Computed values

Q: What does GGA-PBEsol give for Cu2 N1 P3 Rb2 Ti2 (Fmm2) (remark: doubtful: the cell and its end members may not have kept one structure)?
A: The ΔE_mix vs. P-4m2 RbCuTiN2 and P-4m2 RbCuTiP2 is -22.92 meV atom⁻¹.